First-principles data

| Compound | Symmetry | Method | Theoretical least direct gap [eV] | Density [g/cm³] | Energy above competing phases [meV/atom] |
|---|---|---|---|---|---|
| monoclinic BiCdO2Cl | P21/m, monoclinic | DFT-HSE06 | 4.29 | 6.60 | -49 |